First-principles data

compound; system; theory; remark; lower limit of log10 of the uptake rate on Ru(0001) over that on SiO2 (150 °C); lower limit of log10 of the uptake rate on Ru(0001) over that on SiO2 (250 °C); lower limit of log10 of the uptake rate on Ru(0001) over that on SiO2 (350 °C); upper limit of log10 of the uptake rate on Ru(0001) over that on SiO2 (150 °C); upper limit of log10 of the uptake rate on Ru(0001) over that on SiO2 (250 °C); upper limit of log10 of the uptake rate on Ru(0001) over that on SiO2 (350 °C)
bare Ru(0001) surface relative to amorphous SiO2 with 4.1 OH nm⁻²; "initial uptake of RuO4 after the inhibitor 3-hexyne (100 Pa; a layer with a one-molecule gap in each cell wherever it stays), p_precursor = 10 Pa"; transition-state theory on optB88-vdW//r2SCAN+rVV10 (no better than guessing on published processes); "r2SCAN+rVV10 missed its lab check on sticking probabilities; first steps on ideal surfaces, not a film's selectivity; one patch of a glass that a learned potential made; the limits are for a further step that takes 1 s or no time; the slab has a lower form; this approach missed its lab check on selectivity; uptake on Ru(0001) may be too high"; 10.1; 9.0; 8.2; 22.2; 21.1; 20.3